[PBEsol] YNbCoAu (Amm2): density of states within about 0.2 eV of the Fermi energy = 0.523 states/eV per atom, average electron speed at the Fermi level = 3.440 10⁵ m/s
[PBEsol] β-tin Si (I41/amd): density of states within about 0.2 eV of the Fermi energy = 0.353 states/eV per atom, average electron speed at the Fermi level = 12.83 10⁵ m/s
[PBE] B3AlN2Sb2 (P3m1): density of states within about 0.2 eV of the Fermi energy = 0.190 states/eV per atom
[PBE] SnRu2CaO6 (R32): density of states within about 0.2 eV of the Fermi energy = 0.609 states/eV per atom, spin polarization P close to the Fermi level = -38.15 %, largest local spin magnetic moment μ_spin = 0.909 μ_B
[LDA] Al2NiCo (P4/mmm), +2.4% biaxial strain parallel to (100), zero out-of-plane strain: density of states within about 0.2 eV of the Fermi energy = 0.580 states/eV per atom, average electron speed at the Fermi level = 3.821 10⁵ m/s, E_strained − E_unstrained = 16.10 meV per atom, mean in-plane stress σ∥ (positive = tensile) = 9.118 GPa
[PBE] ordered IrNiSi0.5Ge1.5 (Pm), +3% biaxial strain parallel to (001), zero out-of-plane strain: density of states within about 0.2 eV of the Fermi energy = 0.317 states/eV per atom
[PBE] Al2Sn (Immm), external pressure of 3 GPa: density of states within about 0.2 eV of the Fermi energy = 0.435 states/eV per atom, average electron speed at the Fermi level = 14.33 10⁵ m/s
[PBE] Pb2SrHfO6 (Fm-3m): density of states within about 0.2 eV of the Fermi energy = 1.276 states/eV per atom
[PBEsol] NiAs-type CrSb: density of states within about 0.2 eV of the Fermi energy = 0.536 states/eV per atom, spin polarization P close to the Fermi level = 28.43 %, largest local spin magnetic moment μ_spin = 2.561 μ_B; vs experiment: ordered moment 2.7 μB (B8_1 (NiAs type), for Cr, given as 2S, below Neel point, neutron diffraction)
[PBEsol] NiPtPdMn (Pmmm), lattice parameters set to MnCoPtNi values: density of states within about 0.2 eV of the Fermi energy = 0.936 states/eV per atom, average electron speed at the Fermi level = 3.032 10⁵ m/s, spin polarization P close to the Fermi level = 14.05 %, largest local spin magnetic moment μ_spin = 3.368 μ_B
[PBE+D3(BJ)] SbAlP2 (P-4m2): density of states within about 0.2 eV of the Fermi energy = 0.374 states/eV per atom, average electron speed at the Fermi level = 5.247 10⁵ m/s
[revPBE] alpha-Ti (P63/mmc): density of states within about 0.2 eV of the Fermi energy = 1.098 states/eV per atom, average electron speed at the Fermi level = 2.713 10⁵ m/s